r2SCAN+U run on GeVO4 (100) surface (space group Cmmm, no. 65), O termination above GeVO2 finished: surface energy = 0.8 J/m²
r2SCAN meta-GGA run on MnAuSn (space group F-43m), (100) surface, ending in half a plane of Au over MnSn finished: surface energy = 1.0 J/m²
r2SCAN meta-GGA run on TbVB4 (space group Pbam), (010) surface, ending in 2 B over Tb finished: surface energy = 2.8 J/m²
r2SCAN meta-GGA run on Sc3IrZn3Ge2 (10-10) surface (space group P-62m, no. 189), Sc termination above Ge finished: surface energy = 1.4 J/m²
r2SCAN meta-GGA run on SmBS3 (110) surface (space group Pna21, no. 33), B termination above 2 S finished: surface energy = 0.6 J/m²
r2SCAN meta-GGA run on Y6Ir2O (space group P21/c), (010) surface, ending in 2 Y over Ir finished: surface energy = 1.1 J/m²
r2SCAN meta-GGA run on stillwellite-type CaBPO5 (01-12) surface, BO2 termination above O finished: surface energy = 0.9 J/m²
r2SCAN meta-GGA run on ZrPt (100) surface (space group Pm-3m, no. 221), half a layer of Pt termination above Zr finished: surface energy = 1.3 J/m²